Calculated properties

PBEsol gives Ge2Si (P3m1) (-1.5% biaxial strain in the (0001) plane) an energy relative to the unstrained cell of 5.897 meV/atom and a mean in-plane stress, positive in tension of -2.960 GPa.
r2SCAN gives TiW₂N₃ (R32) a density of states within about 0.4 eV of the Fermi level of 0.325 states/eV per atom.
HSE06 predicts that Zr₃Mo (Imma) has a volume of 20.9 Å³ per atom.
r2SCAN predicts that Fr₄SeS₅ (Cm) has a lowest optical phonon at the zone centre (negative if imaginary) of 22.07 cm⁻¹, a mean electronic relative permittivity of 3.745 and a long-wavelength refractive index (mean over directions) of 1.935.
rev-vdW-DF2 predicts that Mo₂Ru (P3̄m1) has a density of states within about 0.2 eV of the Fermi level of 1.242 states/eV per atom.
HISS predicts that Pd₅Al (C2/m) has a lowest optical phonon at the zone centre (negative if imaginary) of 66.94 cm⁻¹.
PET-MAD-S 1.6 (machine-learned potential) predicts that Al₅P₄As (Imm2) has a volume of 21.0 Å³ per atom.
r2SCAN predicts that PdAu₂Sn₄ (R3̄m) has a lattice constant a of 4.435 Å, a lattice constant c of 28.35 Å, a density of 10.06 g/cm³, a mean distance to the nearest neighbour of 2.768 Å, a shortest distance from Pd to its first shell of neighbours of 2.759 Å and a longest distance from Pd to its first shell of neighbours of 2.810 Å.